Computed values

At the ωB97M-V/SMD//B3LYP-D4 level, the first transition state in the aqueous cleavage of the Si-O bond of Si(NH2)3-OSiH3 (a cluster model of silicon oxynitride) by OH⁻ (3 further explicit waters, etchant at 1 mol/L, associative path; at this point: Si-O forms and H transfer) shows a Si-O Wiberg bond order (bond to the leaving group) of 0.63, an intrinsic atomic orbital charge on the central Si of 1.76 e, an intrinsic atomic orbital charge on the leaving O of -1.03 e and a Si-O Wiberg bond order (forming bond) of 0.20.
At the ωB97M-V/SMD//B3LYP-D4 level, the first transition state in the aqueous cleavage of the Si-O bond of Si(OSiH3)(OH)2-OSiH3 (a cluster model of SiO2) by acetic acid (3 further explicit waters, etchant at 1 mol/L, associative path; at this point: Si-O forms) shows a Si-O Wiberg bond order (bond to the leaving group) of 0.70, an intrinsic atomic orbital charge on the central Si of 1.88 e, an intrinsic atomic orbital charge on the leaving O of -1.01 e and a Si-O Wiberg bond order (forming bond) of 0.23.
According to ωB97M-V/SMD//B3LYP-D4, the third transition state in the aqueous cleavage of the Si-O bond of SiF3-OB(OH)2 (a cluster model of borosilicate glass) by acid hydrolysis with H3O⁺ (3 further explicit waters, etchant at 1 mol/L, associative path; at this point: H transfer) has a Si-O Wiberg bond order (bond to the leaving group) of 0.42, an intrinsic atomic orbital charge on the central Si of 1.99 e and an intrinsic atomic orbital charge on the leaving O of -0.75 e.
According to ωB97M-V/SMD//B3LYP-D4, the third intermediate in the aqueous cleavage of the Si-O bond of SiF3-OSi(NH2)3 (a cluster model of silicon oxynitride) by water (helped by H3PO4) (3 further explicit waters, etchant at 1 mol/L, associative path; at this point: adduct) has a Si-O Wiberg bond order (bond to the leaving group) of 0.50, an intrinsic atomic orbital charge on the central Si of 1.94 e and an intrinsic atomic orbital charge on the leaving O of -0.99 e.
According to ωB97M-V/SMD//B3LYP-D4, the first transition state in the aqueous cleavage of the Si-O bond of SiF2-O in the ring SiF2O(SiH2O)2 (a cluster model of strained SiO2) by acid hydrolysis with H3O⁺ (3 further explicit waters, etchant at 1 mol/L, associative path; at this point: Si-O forms) has a Si-O Wiberg bond order (bond to the leaving group) of 0.73, an intrinsic atomic orbital charge on the central Si of 2.00 e, an intrinsic atomic orbital charge on the leaving O of -1.01 e and a Si-O Wiberg bond order (forming bond) of 0.23.
At the ωB97M-V/SMD//B3LYP-D4 level, the second transition state in the aqueous cleavage of the Si-O bond of Si(OH)2-O in the ring Si(OH)2O(Si(OH)2O)2 (a cluster model of strained SiO2) by OH⁻ (3 further explicit waters, etchant at 1 mol/L, associative path; at this point: Si-O breaks) shows a Si-O Wiberg bond order (bond to the leaving group) of 0.28, an intrinsic atomic orbital charge on the central Si of 1.89 e and an intrinsic atomic orbital charge on the leaving O of -1.05 e.
At the ωB97M-V/SMD//B3LYP-D4 level, intermediate 2 of the aqueous Si(OH)F2-OSiH3 + H2SO4 reaction (Si-O bond breaking, cluster model of SiO2) (3 further explicit waters, etchant at 1 mol/L, its parts already together, associative path; at this point: adduct) shows a Si-O Wiberg bond order (bond to the leaving group) of 0.38, an intrinsic atomic orbital charge on the central Si of 1.99 e and an intrinsic atomic orbital charge on the leaving O of -0.83 e.
According to ωB97M-V/SMD//B3LYP-D4, the second transition state in the aqueous cleavage of the Si-O bond of Si(OH)F2-OSiH3 (a cluster model of SiO2) by H3PO4 (3 further explicit waters, etchant at 1 mol/L, associative path; at this point: H transfer) has a Si-O Wiberg bond order (bond to the leaving group) of 0.45, an intrinsic atomic orbital charge on the central Si of 1.98 e and an intrinsic atomic orbital charge on the leaving O of -0.89 e.
According to ωB97M-V/SMD//B3LYP-D4, the second intermediate in the aqueous cleavage of the Si-O bond of Si(OH)2F-OSiH3 (a cluster model of SiO2) by water (helped by H3PO4) (3 further explicit waters, etchant at 1 mol/L, associative path; at this point: adduct) has a Si-O Wiberg bond order (bond to the leaving group) of 0.52, an intrinsic atomic orbital charge on the central Si of 1.91 e and an intrinsic atomic orbital charge on the leaving O of -1.00 e.
According to ωB97M-V/SMD//B3LYP-D4, the third transition state in the aqueous cleavage of the Si-O bond of SiF3-OSi(OH)3 (a cluster model of SiO2) by water (3 further explicit waters, in pure water, associative path; at this point: H transfer) has a Si-O Wiberg bond order (bond to the leaving group) of 0.43, an intrinsic atomic orbital charge on the central Si of 2.02 e and an intrinsic atomic orbital charge on the leaving O of -0.93 e.
At the ωB97M-V/SMD//B3LYP-D4 level, the first transition state in the aqueous cleavage of the Si-O bond of Si(OH)2F-OH by F⁻ (3 further explicit waters, etchant at 1 mol/L, associative path; at this point: Si-F forms) shows a Si-O Wiberg bond order (bond to the leaving group) of 0.75, an intrinsic atomic orbital charge on the central Si of 1.95 e, an intrinsic atomic orbital charge on the leaving O of -0.93 e and a Si-F Wiberg bond order (forming bond) of 0.22.
According to ωB97M-V/SMD//B3LYP-D4, the first intermediate in the aqueous cleavage of the Si-O bond of Si(OSiH3)2(CH3)-OSiH3 (a cluster model of a low-k organosilicate) by water (3 further explicit waters, in pure water, associative path; at this point: adduct) has a Si-O Wiberg bond order (bond to the leaving group) of 0.51, an intrinsic atomic orbital charge on the central Si of 1.77 e and an intrinsic atomic orbital charge on the leaving O of -1.01 e.
According to ωB97M-V/SMD//B3LYP-D4, the first intermediate in the aqueous cleavage of the Si-O bond of Si-OH at a corner of the cage Si4O6, whose other corners bear H (a cluster model of SiO2) by F⁻ (3 further explicit waters, etchant at 1 mol/L, associative path; at this point: adduct) has a Si-O Wiberg bond order (bond to the leaving group) of 0.72, an intrinsic atomic orbital charge on the central Si of 1.90 e, an intrinsic atomic orbital charge on the leaving O of -0.86 e and a Si-F Wiberg bond order (new bond) of 0.51.
According to ωB97M-V/SMD//B3LYP-D4, the second transition state in the aqueous cleavage of the Si-O bond of Si(OSiH3)(OH)2-OSiH3 (a cluster model of SiO2) by HO2⁻ (keeping its O-O bond) (3 further explicit waters, etchant at 1 mol/L, associative path; at this point: Si-O breaks) has a Si-O Wiberg bond order (bond to the leaving group) of 0.20, an intrinsic atomic orbital charge on the central Si of 1.89 e and an intrinsic atomic orbital charge on the leaving O of -1.02 e.
At the ωB97M-V/SMD//B3LYP-D4 level, the first transition state in the aqueous cleavage of the Si-O bond of Si(CH(CH3)2)(OH)2-OSiH3 (a cluster model of a low-k film or a silane's monolayer) by HF with H3O⁺ (3 further explicit waters, etchant at 1 mol/L, its parts already together, associative path; at this point: Si-F forms and 2 H transfers) shows a Si-O Wiberg bond order (bond to the leaving group) of 0.75, an intrinsic atomic orbital charge on the central Si of 1.79 e, an intrinsic atomic orbital charge on the leaving O of -1.00 e and a Si-F Wiberg bond order (forming bond) of 0.20.
According to ωB97M-V/SMD//B3LYP-D4, the third intermediate in the aqueous cleavage of the Si-O bond of Si(OSiH3)F2-OSiH3 (a cluster model of SiO2) by HF (4 further explicit waters, etchant at 1 mol/L, associative path; at this point: adduct) has a Si-O Wiberg bond order (bond to the leaving group) of 0.38, an intrinsic atomic orbital charge on the central Si of 1.96 e and an intrinsic atomic orbital charge on the leaving O of -0.82 e.
According to ωB97M-V/SMD//B3LYP-D4, the first transition state in the aqueous cleavage of the Si-O bond of Si(CH3)(OH)2-OSiH3 (a cluster model of a low-k organosilicate) by HF with H3O⁺ (3 further explicit waters, etchant at 1 mol/L, its parts already together, associative path; at this point: Si-F forms and 3 H transfers) has a Si-O Wiberg bond order (bond to the leaving group) of 0.75, an intrinsic atomic orbital charge on the central Si of 1.82 e, an intrinsic atomic orbital charge on the leaving O of -1.00 e and a Si-F Wiberg bond order (forming bond) of 0.18.
At the ωB97M-V/SMD//B3LYP-D4 level, the first transition state in the aqueous cleavage of the Si-O bond of Si(OSiH3)2(CH3)-OSiH3 (a cluster model of a low-k organosilicate) by H2F3⁻ (3 further explicit waters, etchant at 1 mol/L, associative path; at this point: Si-F forms) shows a Si-O Wiberg bond order (bond to the leaving group) of 0.71, an intrinsic atomic orbital charge on the central Si of 1.79 e, an intrinsic atomic orbital charge on the leaving O of -1.00 e and a Si-F Wiberg bond order (forming bond) of 0.20.
According to ωB97M-V/SMD//B3LYP-D4, the first transition state in the aqueous cleavage of the Si-O bond of Si(OSiH3)F2-OSiH3 (a cluster model of SiO2) by water (helped by F⁻) (3 further explicit waters, etchant at 1 mol/L, associative path; at this point: Si-O forms) has a Si-O Wiberg bond order (bond to the leaving group) of 0.74, an intrinsic atomic orbital charge on the central Si of 2.01 e, an intrinsic atomic orbital charge on the leaving O of -1.01 e and a Si-O Wiberg bond order (forming bond) of 0.20.
According to ωB97M-V/SMD//B3LYP-D4, the third intermediate in the aqueous cleavage of the Si-O bond of Si(OPO(OH)2)(OSiH3)2-OSiH3 (a cluster model of SiO2) by water (helped by H3PO4) (3 further explicit waters, etchant at 1 mol/L, associative path; at this point: adduct) has a Si-O Wiberg bond order (bond to the leaving group) of 0.39, an intrinsic atomic orbital charge on the central Si of 1.88 e and an intrinsic atomic orbital charge on the leaving O of -0.85 e.
At the ωB97M-V/SMD//B3LYP-D4 level, the first transition state in the aqueous cleavage of the Si-O bond of Si(OCH3)2(CH2CH2CH3)-OCH3 by OH⁻ (3 further explicit waters, etchant at 1 mol/L, associative path; at this point: Si-O forms) shows a Si-O Wiberg bond order (bond to the leaving group) of 0.69, an intrinsic atomic orbital charge on the central Si of 1.74 e, an intrinsic atomic orbital charge on the leaving O of -0.72 e and a Si-O Wiberg bond order (forming bond) of 0.19.
At the ωB97M-V/SMD//B3LYP-D4 level, the first transition state in the aqueous cleavage of the Si-O bond of Si(CH2SiH3)(OH)2-OSiH3 (a cluster model of a low-k film or a silane's monolayer) by H3PO4 (3 further explicit waters, etchant at 1 mol/L, associative path; at this point: Si-O forms) shows a Si-O Wiberg bond order (bond to the leaving group) of 0.63, an intrinsic atomic orbital charge on the central Si of 1.79 e, an intrinsic atomic orbital charge on the leaving O of -1.03 e and a Si-O Wiberg bond order (forming bond) of 0.24.
At the ωB97M-V/SMD//B3LYP-D4 level, the second intermediate in the aqueous cleavage of the Si-O bond of Si(OSiH3)3-OSiH3 (a cluster model of SiO2) by HF (3 further explicit waters, etchant at 1 mol/L, associative path; at this point: adduct) shows a Si-O Wiberg bond order (bond to the leaving group) of 0.35, an intrinsic atomic orbital charge on the central Si of 1.91 e, an intrinsic atomic orbital charge on the leaving O of -0.85 e and a Si-F Wiberg bond order (new bond) of 0.52.
According to ωB97M-V/SMD//B3LYP-D4, the first transition state in the aqueous cleavage of the Si-O bond of Si(OH)F2-OH by F⁻ (3 further explicit waters, etchant at 1 mol/L, associative path; at this point: Si-F forms) has a Si-O Wiberg bond order (bond to the leaving group) of 0.79, an intrinsic atomic orbital charge on the central Si of 2.01 e, an intrinsic atomic orbital charge on the leaving O of -0.93 e and a Si-F Wiberg bond order (forming bond) of 0.18.